Calculated properties

When ZnNdSbO (P4/nmm) is calculated with HSE06 (remark: 4f levels left out), the theoretical VBM–CBM gap is 0.82 eV.
When Pt$_{4}$RhFe (P$\bar{1}$) is calculated with r2SCAN, the theoretical VBM–CBM gap is 0.00 eV.
We ran r2SCAN on MgPdAuZn (Pmmm) and found that its theoretical VBM–CBM gap is 0.00 eV.
We ran HSE06 on CeBr$_{2}$ (R3m) and found that its theoretical VBM–CBM gap is 1.05 eV.
We ran HSE06 on ThCe$_{4}$N$_{5}$H$_{4}$ (I$\bar{4}$) and found that its theoretical VBM–CBM gap is 0.31 eV.
We ran HSE06 on Sr$_{2}$RbSbO$_{5}$ (Immm) and found that its theoretical VBM–CBM gap is 4.25 eV.
When rhombohedral MnY₃Li₃S₈ (R-3m, #166) is calculated with HSE06, the theoretical VBM–CBM gap is 1.21 eV.
We ran HSE06 on NpBaRb$_{2}$O$_{5}$ (Immm) and found that its theoretical VBM–CBM gap is 4.03 eV.
When Ga$_{2}$Sr$_{3}$N$_{4}$ (C2/c) is calculated with r2SCAN, the theoretical VBM–CBM gap is 2.15 eV.
We ran HSE06 on Ag$_{3}$MgAs$_{2}$O$_{8}$ (P1) and found that its theoretical VBM–CBM gap is 1.30 eV.
We ran HSE06 on VGaLiO$_{4}$ (C2/m) and found that its theoretical VBM–CBM gap is 2.58 eV.
When LiPtF5 (C2/c) is calculated with HSE06, the theoretical VBM–CBM gap is 2.68 eV.
We ran r2SCAN+rVV10 on C$_{9}$H$_{13}$Cl$_{2}$NO$_{2}$ (P2$_{1}$) and found that its theoretical VBM–CBM gap is 3.59 eV.
When Zn$_{3}$MgCsP$_{3}$ (Pmm2) is calculated with HSE06, the theoretical VBM–CBM gap is 1.32 eV.
When Cr$_{8}$Nb$_{3}$Si$_{8}$ (Pnma) is calculated with r2SCAN, the theoretical VBM–CBM gap is 0.00 eV.
When Rb2CeY2S6 (C2/m) is calculated with r2SCAN+rVV10, the theoretical VBM–CBM gap is 1.50 eV.